Calculated properties

We ran HSE06 on Nb on Al's site in YAG (Y3Al5O12) (space group Ia-3d) (on the 16a site with 6 O neighbours at a mean 1.92 Å) and found that its PL FWHM (300 K, hole capture, initial charge +1) is 0.77 eV. When a vanadium-for-Ge substitution in alpha-quartz GeO2 (space group #152) is calculated with HSE06 (remark: this method missed its lab check on levels), the PL FWHM (300 K, hole capture, initial charge 0) is 0.81 eV. We ran HSE06 on Rh_{Mg} in ordered Mg0.125Zn0.875Se (space group #216) (ordered phase of the alloy) and found that its PL FWHM (300 K, hole capture, initial charge -1) is 0.29 eV. When Ru on Zn's site in Zn4SeS3 (space group P-43m) (an ordered alloy) is calculated with HSE06, the PL FWHM (300 K, hole capture, initial charge -1) is 0.27 eV. When In_{Ge} in ordered GeSe0.75S0.25 (space group #2) (ordered alloy, host site 2i (neighbors: 1 × S, 2 × Se, ⟨d⟩ = 2.53 Å)) is calculated with DD-RSH-CAM (remark: a charge may not be stable; this method missed its lab check on levels), the photoluminescence linewidth at 300 K for recombination of a conduction-band electron with the defect in charge state 0 is 0.26 eV. When Ti_{Al} in luzonite Ga0.75Al0.25As (space group #215) (ordered phase of the alloy) is calculated with DD-RSH-CAM (remark: this method missed its lab check on levels), the PL FWHM (300 K, hole capture, initial charge -1) is 0.19 eV. We ran DD-RSH-CAM on Er on Ba's site in rhombohedral BaTiO3 (space group R3m) (remark: this method missed its lab check on levels) and found that its PL FWHM (300 K, hole capture, initial charge 0) is 0.76 eV. We ran DD-RSH-CAM on Ni_{i} in ordered Ga0.25Al0.75P (space group #215) (ordered phase of the alloy) (remark: a lower state may be missing; this method missed its lab check on levels) and found that its photoluminescence linewidth at 300 K for recombination of a conduction-band electron with the defect in charge state +2 is 0.26 eV.